We ran transition-state theory on ωB97M-V//r2SCAN+rVV10 on (cyclopentadienyl)tris(dimethylamido)hafnium adsorbed on a full inhibitor layer of butyl(dimethylamino)dimethylsilane (bound by SiMe2(nBu)(NMe2) + H* → SiC6H15* + C2H7N; 2.1 per nm²) on amorphous SiO2 with 4.1 OH per nm² (1.45 nm² cell) (remark: not checked against measurements; one patch of a glass that a learned potential made; the slab has a lower form; with estimated vibrations) and found that its Arrhenius parameter Ea of molecular desorption at 250 °C is 0.81 eV, its common logarithm of k_des in s⁻¹ for the molecularly adsorbed species leaving intact at 150 °C is 9.5, its common logarithm of k_des in s⁻¹ for the molecularly adsorbed species leaving intact at 250 °C is 11.3 and its common logarithm of k_des in s⁻¹ for the molecularly adsorbed species leaving intact at 350 °C is 12.6.
When the anation of [SiF5(H2O)]⁻ by F⁻ to [SiF6]²⁻ in aqueous media (leaving group H2O) is calculated with ωB97M-V/SMD//B3LYP-D4 with 12 explicit outer waters plus a DLPNO-CCSD(T) correction found without them (remark: the same calculation in ωB97M-V/SMD missed its lab check; the method's mean absolute error on like measurements is 2.3 log units), the common logarithm of the equilibrium binding constant at 25 °C is 1.6.
When Mo at the fcc Rh Σ5 (210)[001] symmetric tilt GB (one solute atom per 0.81 nm²) is calculated with RPBE (remark: only its sign in r2SCAN was checked against measurements), the change in Griffith work of interfacial separation per solute atom (Rice-Wang, negative if embrittling), solute at the energetically preferred site on either fracture surface is -0.16 eV.
We ran r2SCAN+rVV10 with spin–orbit coupling on tellurium atom replacing gallium in a free-standing GaTe monolayer (remark: such values missed their lab check) and found that its (+/0) CTL above the VBM is 0.13 eV, its (+/0) CTL below the CBM is 1.58 eV, its defect level ε(+1/0) with respect to the vacuum level is -5.28 eV, its (0/-) CTL above the VBM is 0.85 eV, its (0/-) CTL below the CBM is 0.86 eV and its defect level ε(0/-1) with respect to the vacuum level is -4.56 eV.
When the reaction MoCp2H2 → MoH2(C5H5)* + C5H5* (MoCp2H2 = bis(cyclopentadienyl)dihydridomolybdenum) at a full inhibitor layer of bis(dimethylamino)dimethylsilane (bound by SiMe2(NMe2)2 → SiC4H12N* + C2H6N*; 1.1 per nm²), less one molecule per cell, on bare TiN(100) (1.78 nm² cell, gas at 10 Pa) is calculated with transition-state theory on rev-vdW-DF2//r2SCAN+rVV10 (remark: not checked against measurements; a spectator ligand has slipped on or left its metal; an unconfirmed saddle; its electronic state is in doubt; with estimated vibrations), the log₁₀ of the net reaction rate per surface site (s⁻¹) at 150 °C, side reactions ignored is -6.4, the log₁₀ of the net reaction rate per surface site (s⁻¹) at 250 °C, side reactions ignored is -2.7 and the log₁₀ of the net reaction rate per surface site (s⁻¹) at 350 °C, side reactions ignored is -0.3.
When a free-standing (111) slab of polar orthorhombic (Pca21) Hf0.5Zr0.5O2 with 4 cation layers (polar axis c, Hf and Zr in alternate planes, bare) is calculated with PBEsol on r2SCAN+rVV10 geometries (remark: not checked against measurements), the relative energy of the parent bulk polymorph, referenced to bulk monoclinic P21/c is 55.2 meV per cation and the vacuum level difference between the polar faces (positive minus negative) is -1.38 eV.
When the gas-phase reaction SiH2(NEt2)2 → SiH2(NEt2) + NEt2 is calculated with PBE0-D3(BJ) (remark: not checked against measurements), the bond dissociation enthalpy, ΔH_298 is 362.6 kJ/mol and the entropy of reaction at 298 K and 1 bar is 205 J/(mol K).
When CH3 adsorbed on Si-terminated CoSi2(111) is calculated with optB88-vdW//rev-vdW-DF2 (remark: the same calculation in rev-vdW-DF2 missed its lab check on binding energies), the Gibbs adsorption energy within the harmonic approximation at 200 °C and 10 Pa is -1.07 eV, the Gibbs adsorption energy within the harmonic approximation at 300 °C and 10 Pa is -0.83 eV and the Gibbs adsorption energy within the harmonic approximation at 400 °C and 10 Pa is -0.59 eV.